Calculated properties

potassium difluorophosphate (KPO2F2) (space group Pnma), (210)-oriented surface, terminated by F over OF, from the bulk band edges by HSE06 → CBM depth below vacuum 1.2 eV
DyMn6Sn6 (space group P6/mmm), (10-11)-oriented surface, terminated by 2 Sn over 3 Mn by r2SCAN → γ_surf 0.9 J/m2
pseudocubic Si3P4 (space group P-43m), point defect As_Si, growth conditions most conducive to defect formation by r2SCAN with HSE06 band edges (remark: further charges may be stable) → formation energy at the VBM for charge state +1 0.37 eV, formation energy at the VBM for charge state 0 1.34 eV
cadmium germanium nitride (CdGeN2) (space group I-42d), (101)-oriented surface, terminated by half a plane of N over Cd by r2SCAN → perpendicular relaxation of the outermost nitrogen atoms away from the slab's central plane 0.09 Å
Ba3Au4Ga4 (space group Immm), (100) surface, ending in Ba3Au4Ga4 over Ba3Au4Ga4 by r2SCAN → γ_surf 0.7 J/m2
InAl2P3 (space group Cc), point defect v_P, site 4a: 0.14 0.09 0.39 by DD-RSH-CAM → (3+/1+) charge transition level above the VBM 0.30 eV, (3+/1+) charge transition level below the CBM 2.17 eV, (1+/0) charge transition level above the VBM 1.55 eV, (1+/0) charge transition level below the CBM 0.92 eV, (0/1−) charge transition level above the VBM 1.58 eV, (0/1−) charge transition level below the CBM 0.89 eV
Ba6SrZr(BO3)6 (space group R-3), (11-20)-oriented surface, terminated by half a plane of Ba2O2 over Ba, from the bulk band edges by r2SCAN → CBM depth below vacuum -0.8 eV
β-trisilicon tetranitride (space group P6_3/m), C_Si–O_i pair by PBE0 (remark: some electrons of C_Si–O_i(-6) may be the host's own; C_Si–O_i(-6) may not be converged; C_Si–O_i can rearrange into a lower defect; C_Si(-4) can rearrange into a lower defect; some electrons of C_Si(-4) may be the host's own; C_Si(-4) may not be converged; the host may rearrange around O_i(-2)) → binding energy of the complex (C_Si^4- + O_i^2- -> (C_Si-O_i)^6-, positive = bound) -1.64 eV
NaHoSe2 (space group R-3m), (10-11)-oriented surface, terminated by half a plane of Na over Se by r2SCAN+rVV10 → γ_surf 0.8 J/m2
kusachiite (bismuth cuprate), O diffusing interstitially, ion charge: -2, path: the easiest by r2SCAN on a learned potential's paths → migration barrier 1.00 eV
4H-carborundum, O_C–v_C pair by HSE06 (remark: shallow levels aren't counted) → most positive stable charge state 4 e, minimum stable defect charge q -1 e
Ta3AlC2 (space group P6_3/mmc), (10-10)-oriented surface, terminated by half a plane of TaAl over TaC by r2SCAN → mean in-plane tensile surface stress 1.3 N/m
ZrVSi (space group P4/nmm), (101)-oriented surface, terminated by half a plane of Si over V by r2SCAN → mean in-plane tensile surface stress 1.6 N/m
CuMg2GaSe4 (space group I-42m), point defect N_Se by r2SCAN with HSE06 band edges (remark: further charges may be stable) → (0/1−) charge transition level above the VBM 0.68 eV, (0/1−) charge transition level below the CBM 1.54 eV
DyMoO4Cl (space group C2/m), point defect O_i by HSE06 (remark: 4f levels left out) → (2+/1+) charge transition level above the VBM 0.76 eV, (2+/1+) charge transition level below the CBM 3.04 eV, (1+/0) charge transition level above the VBM 0.97 eV, (1+/0) charge transition level below the CBM 2.83 eV, (0/2−) charge transition level above the VBM 2.03 eV, (0/2−) charge transition level below the CBM 1.77 eV
ZnInAsTe (space group R3m), point defect O_As by HSE06 → (1+/0) charge transition level above the VBM 0.97 eV, (1+/0) charge transition level below the CBM 0.04 eV
Pd2CrTe6 (space group C2/m) by r2SCAN+rVV10 → net magnetisation M of the isolated layer 2.78 μB per formula unit, layer thickness d (between outermost atomic centres) 3.20 Å, basal spacing of the crystal 6.03 Å, shortest distance between atoms in adjacent layers 3.62 Å
chalcopyrite AgAlS2 (space group I-42d), interstitial S, in the growth that favours it most by r2SCAN with HSE06 band edges → midgap formation energy 1.72 eV
Cd4Te3S (space group Pmm2), S on Cd's site, site 1a at 0 0 0 by r2SCAN+rVV10 with HSE06 band edges (remark: further charges may be stable) → ZPL for capture of a valence-band hole (initial charge state -2) 1.01 eV, E_rel (h⁺ capture at q = -2) 0.24 eV, mean phonon energy Eph for capture of a hole by the -2 charge state 17 meV, lower limit on the Huang–Rhys factor for hole capture by a center of charge -2 14.4, classical hole capture barrier (q = -2) 0.60 eV, emission maximum assuming radiative hole capture by a center of charge -2 0.76 eV
HgZn3Se4 (space group Pmn2_1), point defect v_Se^0, Wyck. 4b, frac. coords. 0.24 0.66 0.36, Se-rich environment by r2SCAN+rVV10 → unrelaxed formation energy E_f 4.09 eV, change in net magnetisation 0.0 μB
MgZn7O8 (space group P3m1), point defect Al_Mg by HSE06 → (1+/0) charge transition level above the VBM 2.77 eV, (1+/0) charge transition level below the CBM 0.04 eV
Hf2N2S (space group P-3m1), Si on N's site by r2SCAN with HSE06 band edges (remark: further charges may be stable) → ZPL for capture of a valence-band hole (initial charge state -1) 1.59 eV, E_rel (h⁺ capture at q = -1) 0.46 eV, mean phonon energy Eph for capture of a hole by the -1 charge state 45 meV, lower limit on the Huang–Rhys factor for hole capture by a center of charge -1 10.2, classical hole capture barrier (q = -1) 0.71 eV, emission maximum assuming radiative hole capture by a center of charge -1 1.14 eV
defect chalcopyrite zinc selenogallate, point defect Al_Zn by r2SCAN with HSE06 band edges → (1+/0) charge transition level above the VBM 2.49 eV, (1+/0) charge transition level below the CBM 0.03 eV
Ca2Al(SO4)2ClF2·4H2O (space group I4/m), (001) surface, ending in 4 O over Ca, from the bulk band edges by r2SCAN → CBM depth below vacuum 0.9 eV
cubic vanadium(III) nitride, point defect Va_N^0, N-rich conditions by r2SCAN → unrelaxed formation energy E_f 2.16 eV, change in net magnetisation 1.3 μB
HfP2S6 (space group Fdd2), point defect Se_S, 16b (0.01 0.23 0.17), allowed μi giving the lowest defect E_form by r2SCAN+rVV10 with HSE06 band edges (remark: further charges may be stable) → midgap formation energy -0.01 eV
Cu2CdSnSe3S (space group Cm), point defect Ni_Sn by r2SCAN with HSE06 band edges → unpaired electron count at charge 0 0.00, unpaired electron count at charge -1 3
alpha-quartz silicon(IV) oxide, C_Si–Li_i pair by HSE06 (remark: C_Si–Li_i can rearrange into a lower defect; some electrons of C_Si(-2) may be the host's own; the host may rearrange around C_Si(-2); the host may rearrange around Li_i(-1)) → binding energy of the complex (Fermi energy at the conduction band edge, positive = bound) 1.77 eV
wurtzite gallium mononitride, Si_Ga–v_N pair by HSE06 (remark: Si_Ga–v_N(+4) may not be converged) → binding energy of the complex (Si_Ga^1+ + v_N^3+ -> (Si_Ga-v_N)^4+, positive = bound) -1.47 eV
beryllium monoxide (BeO) (space group P6_3/m), (0001)-oriented surface, terminated by BeO over BeO, from the bulk band edges by r2SCAN → E_vac − E_VBM 7.7 eV
AgCu2SbS4 (space group I-42m), Sb on Cu's site, in the growth that favours it most by r2SCAN with HSE06 band edges (remark: further charges may be stable) → formation energy at the VBM for charge state +2 1.44 eV
Al4SbAs3 (space group P-43m), point defect v_Sb^0, Sb-rich conditions by r2SCAN+rVV10 → formation energy 3.8 eV